{"formula": "tetragonal MgFeIr2", "sg": "P4/mmm", "xc": "PBEsol", "density of states within about 0.4 eV of the Fermi level [states/eV per atom]": 0.881, "largest spin moment on one atom [μB]": 2.035}
{"formula": "trigonal LaNiIn", "sg": "P31m", "case": "magnesium atom occupying an indium lattice site (MgIn), 1/9 substitution", "xc": "r2SCAN", "lattice constant a [Å]": 7.587, "lattice constant c [Å]": 4.032, "mean distance from the doped site to its 12 nearest neighbours [Å]": 3.169, "change in volume per atom [%]": -0.048}
{"formula": "Fe4PdNi5", "sg": "Pmmm", "xc": "SevenNet-l3i5 (machine-learned potential)", "bulk modulus [GPa]": 217}
{"formula": "rhombohedral CuIrS2", "sg": "R-3m", "case": "(11-20)-oriented surface, 14.3 Å thick", "xc": "r2SCAN", "ionization potential [eV]": 5.34}